Computed values

AgIn3Sb2Te2 (space group P-4m2, no. 115) was studied in r²SCAN, where its cell parameter a equals 4.608 Å, its lattice parameter c equals 13.06 Å, its ρ equals 5.692 g/cm3 and its mean nearest-neighbour distance equals 2.814 Å. In the lab, Sb2O5 (C2/c) shows a density of 6.7 g/cm³. Within r²SCAN, Sb2O5 (space group Fdd2, no. 43) is found to have a cell parameter a of 9.027 Å, a unit-cell parameter b of 18.26 Å, a ρ of 5.313 g/cm3, a mean nearest-neighbour distance of 1.913 Å, a distance from antimony to the closest atom in its first coordination shell of 1.905 Å and a maximum distance from Sb to its first-shell neighbors of 1.978 Å. Within r²SCAN, FeN4 (space group P-1, no. 2) is found to have a cell parameter a of 2.960 Å, a unit-cell parameter b of 3.747 Å, a lattice parameter c of 3.768 Å, a ρ of 4.985 g/cm3, a mean nearest-neighbour distance of 1.448 Å and a mean Fe–neighbor distance (6 nearest neighbors) of 1.972 Å. Within r²SCAN, Au4Ag2ZnCd (space group I4/mmm, no. 139) is found to have a cell parameter a of 4.199 Å, a lattice parameter c of 15.71 Å, a ρ of 14.17 g/cm3, a mean nearest-neighbour distance of 2.854 Å, a distance from zinc to the closest atom in its first coordination shell of 2.834 Å and a maximum distance from Zn to its first-shell neighbors of 2.969 Å. Within r²SCAN, MgRhZn (space group Amm2, no. 38) ((100) in-plane biaxial strain of +1%) is found to have a cell parameter a of 4.238 Å, a unit-cell parameter b of 3.125 Å, a lattice parameter c of 13.38 Å, a ρ of 7.217 g/cm3, a mean nearest-neighbour distance of 2.662 Å and a distance from zinc to the closest atom in its first coordination shell of 2.654 Å. As measured, AgI (β) has a density of 5.67 g/cm³ (β form or βγ mixture at ordinary temperature). NaCl-type AgI was studied in GGA-PBEsol, where its cell parameter a equals 5.984 Å, its ρ equals 7.277 g/cm3, its mean nearest-neighbour distance equals 2.992 Å and its mean I–neighbor distance (6 nearest neighbors) equals 2.992 Å. AuNO2F6 (space group P2/m, no. 10) (under an applied pressure of 2 GPa) was studied in r2SCAN+D3(BJ) (remark: doubtful), where its cell parameter a equals 4.613 Å, its lattice parameter c equals 4.760 Å, its mean nearest-neighbour distance equals 1.667 Å and its relative volume change equals -7.480 %. Within r²SCAN, Sr2Ir2AlSi (space group P4mm, no. 99) ((001) in-plane biaxial strain of -4.5%) is found to have a cell parameter a of 4.064 Å, a lattice parameter c of 8.766 Å, a ρ of 7.050 g/cm3, a mean nearest-neighbour distance of 2.651 Å, a distance from iridium to the closest atom in its first coordination shell of 2.345 Å and a maximum distance from Ir to its first-shell neighbors of 2.432 Å. Within r²SCAN, ordered Si0.5Ge0.125Sn0.375 (space group Cm, no. 8) (uniaxial strain ∥ [100]: -3%) is found to have a cell parameter a of 8.093 Å, a unit-cell parameter b of 8.295 Å, a lattice parameter c of 5.987 Å, a ρ of 4.471 g/cm3, a mean nearest-neighbour distance of 2.468 Å and a distance from tin to the closest atom in its first coordination shell of 2.552 Å. MgZr2Rh (space group P4mm, no. 99) (under an applied pressure of 6 GPa) was studied in r²SCAN, where its cell parameter a equals 3.206 Å, its lattice parameter c equals 7.240 Å, its ρ equals 6.911 g/cm3 and its mean nearest-neighbour distance equals 2.812 Å. Within r²SCAN, SrCaAl2Si2O8F2 (space group C2, no. 5) ((010) in-plane biaxial strain of -2.25%) is found to have a cell parameter a of 6.363 Å, a unit-cell parameter b of 8.694 Å, a lattice parameter c of 6.809 Å, a ρ of 3.912 g/cm3, a mean nearest-neighbour distance of 1.764 Å and a distance from strontium to the closest atom in its first coordination shell of 2.396 Å. Within r²SCAN, KNaPb2Br6 (space group R3, no. 146) (uniaxial strain ∥ [1-100]: +0.8%) is found to have a cell parameter a of 7.830 Å, a lattice parameter c of 20.53 Å, a ρ of 4.393 g/cm3, a mean nearest-neighbour distance of 3.032 Å, a distance from lead to the closest atom in its first coordination shell of 3.011 Å and a maximum distance from Pb to its first-shell neighbors of 3.065 Å.